Simulation summary

With r²SCAN+rVV10, we obtain for AgBiMg [R3m] an average QTAIM atomic volume of Mg of 6.9 Å³, an average QTAIM atomic volume of Ag of 26.7 Å³ and an average QTAIM atomic volume of Bi of 39.4 Å³.